formula; functional; remark; result
Pb(111)–MgO(110) (rock salt type) interface; r2SCAN+rVV10; -; interfacial separation 2.53 Å
tetragonal Cu₂CdGeTe₄(001)/tetragonal CuAlS₂(110) heterojunction; r2SCAN+rVV10 with HSE06 band edges; -; "band offset VBM(Cu₂CdGeTe₄) − VBM(CuAlS₂) 1.05 eV; band offset CBM(Cu₂CdGeTe₄) − CBM(CuAlS₂) -1.56 eV"
HfSi–InGaAs₂(110) interface; r²SCAN; -; interface energy per unit area 1.00 J/m2
CuZn(110)–Al₂O₃(0001) (corundum structure) interface; r2SCAN+rVV10; this method failed a lab check: a work of adhesion's change between two substrates; "work of separation 0.96 J/m2; effective work of adhesion min(W_sep, 2γ_metal) 0.96 J/m2; contact angle 114 degrees"